Formula  Symmetry  Case  Theory  Typical Co–Co NN distance [Å]  Typical distance d(Co–Si) to the closest Si atom [Å]  Typical Si–Si NN distance [Å]
cobalt disilicide (CoSi2)  Fm-3m  random substitution of cobalt by silicon, 5.8 defects per 100 lattice sites, i.e. 17% of the Co sublattice  GGA-PBEsol  3.77  2.26  2.50